Simulation summary

the gas-phase reaction Cu(hfac)(PEt3) → Cu(hfac) + PEt3 (hfac: hexafluoroacetylacetonato) was studied in PBE0-D3(BJ), where its Cu-P internuclear distance to the outgoing ligand in the undissociated reactant equals 2.136 Å, its total Wiberg-Mayer bond order to the leaving ligand equals 0.56, its relaxed force constant (1/compliance constant) of the scissile bond equals 170 N/m, its Bader fragment charge of the leaving ligand before dissociation equals 0.27 e and its electronic bond dissociation energy without fragment relaxation equals 238 kJ mol⁻¹.

the gas-phase reaction Cu(acac)(PF3) → Cu(acac) + PF3 (acac: acetylacetonato) was studied in PBE0-D3(BJ), where its Cu-P internuclear distance to the outgoing ligand in the undissociated reactant equals 2.063 Å, its total Wiberg-Mayer bond order to the leaving ligand equals 0.66, its relaxed force constant (1/compliance constant) of the scissile bond equals 205 N/m, its Bader fragment charge of the leaving ligand before dissociation equals 0.05 e and its electronic bond dissociation energy without fragment relaxation equals 166 kJ mol⁻¹.

Within PBE0-D3(BJ), the gas-phase reaction Cu(hfac)2(PMe3) → Cu(hfac)2 + PMe3 (hfac: hexafluoroacetylacetonato) is found to have a Cu-P internuclear distance to the outgoing ligand in the undissociated reactant of 2.303 Å, a total Wiberg-Mayer bond order to the leaving ligand of 0.44, a relaxed force constant (1/compliance constant) of the scissile bond of 105 N/m, a Bader fragment charge of the leaving ligand before dissociation of 0.35 e and an electronic bond dissociation energy without fragment relaxation of 190 kJ mol⁻¹.

the gas-phase reaction CuCl(PH3) → CuCl + PH3 was studied in PBE0-D3(BJ), where its Cu-P internuclear distance to the outgoing ligand in the undissociated reactant equals 2.129 Å, its total Wiberg-Mayer bond order to the leaving ligand equals 0.51, its relaxed force constant (1/compliance constant) of the scissile bond equals 164 N/m, its Bader fragment charge of the leaving ligand before dissociation equals 0.21 e and its electronic bond dissociation energy without fragment relaxation equals 183 kJ mol⁻¹.